First-principles data

Formula  Symmetry  Case  Theory  Remark  Highest-frequency Γ mode without LO–TO splitting [1/cm]
tetragonal Ti$_3$Pt$_2$Ga  P4/mmm, #123  -  DFT (PBEsol)  without LO-TO splitting  295
tetragonal Pt$_2$Pd$_3$  I4/mmm, #139  -  DFT (PBEsol)  without LO-TO splitting  212
cubic HfRuRhGa  F$\bar{4}$3m, #216  biaxial ε$_∥$ = +4.5%, (001) plane  HSEsol  without LO-TO splitting  233
Sn3NO4F3  R3  at 5 GPa  PET-OMAD-S (machine-learned potential)  without LO-TO splitting  1318
Ga2AlP2As  Imm2  +3% biaxial strain in the (010) plane  DFT (PBEsol)  without LO-TO splitting  411
orthorhombic Ti$_3$CoIr$_2$Al$_6$  Cmmm, #65  -  PET-OMAD-S (machine-learned potential)  without LO-TO splitting  355
rhombohedral GaOF  R3m, #160  under an applied pressure of 6 GPa  DFT-LDA  without LO-TO splitting  582
triclinic Na$_2$Sb$_2$STe$_2$Se  P1, #1  -  PET-OMAD-S (machine-learned potential)  without LO-TO splitting  293
trigonal In$_4$N$_2$PSb  P3m1, #156  -  PET-OMat-S (machine-learned potential)  without LO-TO splitting  463
hexagonal Co$_2$Ir  P$\bar{6}$m2, #187  in the Ru$_2$Ir lattice  r2SCAN meta-GGA  without LO-TO splitting  213
rhombohedral Ca$_2$AsPS$_6$  R3, #146  +1% (0001) biaxial strain, out-of-plane dimension fixed  r²SCAN+D3(BJ)  without LO-TO splitting  568
ScPd2Si2  I4/mmm  -  DFT (PBEsol)  without LO-TO splitting  515
NbRh  P4/mmm  +2.4% shear strain between [100] and [001]  vdW-DF-cx  without LO-TO splitting  224
cubic VFeCoGa  F$\bar{4}$3m, #216  -  N12  without LO-TO splitting  250
cubic AuSbSn  F$\bar{4}$3m, #216  -  PET-OMAD-S (machine-learned potential)  without LO-TO splitting  106
orthorhombic RbKPdBr$_4$  Pmmm, #47  -  HSE06 hybrid DFT  without LO-TO splitting  251
cubic CuSnBi  F$\bar{4}$3m, #216  under an applied pressure of 3 GPa  DFT (PBEsol)  without LO-TO splitting  125
tetragonal W$_2$Rh$_3$Zn  P4/mmm, #123  -  DFT (PBEsol)  without LO-TO splitting  237
tetragonal WPd$_3$  I4/mmm, #139  under an applied pressure of 10 GPa  DFT (PBEsol)  without LO-TO splitting  247
cubic ScAgCd$_2$  Fm$\bar{3}$m, #225  biaxial ε$_∥$ = -0.8%, (111) plane  SevenNet-l3i5 (machine-learned potential)  without LO-TO splitting  163
monoclinic Al$_4$AsSbBi$_2$  P2/m, #10  under an applied pressure of 1 GPa  PET-MAD-S 1.6 (machine-learned potential)  without LO-TO splitting  270
tetragonal CaPtSiGe$_2$  I4mm, #107  biaxial ε$_∥$ = +2.4%, (110) plane  PET-OMat-S (machine-learned potential)  without LO-TO splitting  359
TiAl2  Cmmm  -  PET-MAD-S 1.6 (machine-learned potential)  without LO-TO splitting  354
tetragonal VMo$_5$Ge$_2$  P$\bar{4}$m2, #115  -  DFT (PBEsol)  without LO-TO splitting  290